1. AlTi2RhCu2 in I4/mmm, tetragonal: MACE-MPA-0 (machine-learned potential) mean atomic volume 14.2 Å³ per atom
2. InAgAu2Co in P3m1, trigonal: PBEsol cell parameter a 4.337 angstrom, c-axis length 5.510 angstrom